optB88-vdW//rev-vdW-DF2 gives the reaction CH3CCHC(CH2)O* + O* → CH2CCHC(CH2)O* + OH* on Mo(110) (remark: not checked against measurements) an energy change of the surface reaction, each species adsorbed on its own of 0.94 eV.

r2SCAN+rVV10//rev-vdW-DF2 predicts that HCN* → CN* + H* on Ru(101̄1) (remark: not checked against measurements) has an energy change of the surface reaction, each species adsorbed on its own of -0.49 eV.

rev-vdW-DF2//r2SCAN+rVV10 gives the reaction O-Sn(NMe2)3* + OH → O-Sn(NMe2)2(NMeCH2)* + H2O (hydrogen abstraction by a radical; following O-H* + Sn(NMe2)4 → O-Sn(NMe2)3* + HNMe2; the grafted Sn is bonded to one O of the surface) on α-cristobalite SiO2(101) with 4.9 single silanols per nm² (1.63 nm² cell) (remark: not checked against measurements) a ΔE_rxn from the separated reactants to the separated products of -1.42 eV, an overall reaction energy at the best site found, separated reactants to separated products of -1.93 eV, an energy change from separated reactants to products still adsorbed on the surface of -1.90 eV and a ΔE_des of the gaseous product of 0.48 eV.